Computed values

Within RPA@r2SCAN, PN2F5 (Immm) is found to have a formation energy of -1.89 eV atom⁻¹. Cs<sub>2</sub>LiRhF<sub>6</sub> (Fm-3m) was studied in rSCAN, where its formation energy equals -2.58 eV atom⁻¹. Within r²SCAN, Sn<sub>4</sub>TiS<sub>4</sub>Se<sub>6</sub> (P3m1) (remark: doubtful: it includes the strain energy of another functional's geometry) is found to have a formation energy of -0.61 eV atom⁻¹. Within GGA-PBEsol, Au2CuIn (Fm-3m) is found to have a formation energy of -0.09 eV atom⁻¹. Within HSE, ordered In<sub>0.6</sub>Al<sub>0.4</sub>P (C2/m) (remark: doubtful: it includes the strain energy of another functional's geometry) is found to have a formation energy of -0.12 eV atom⁻¹. C<sub>6</sub>H<sub>2</sub>B<sub>2</sub>Cl<sub>2</sub>S<sub>4</sub> (P-1) was studied in rVV10, where its formation energy equals -0.32 eV atom⁻¹. Within AM05, Ti6C5S (C2/m) (remark: doubtful: it includes the strain energy of another functional's geometry) is found to have a formation energy of -0.98 eV atom⁻¹. Hf<sub>4</sub>RuRh (P4/mmm) was studied in GGA-PBEsol, where its formation energy equals -0.55 eV atom⁻¹.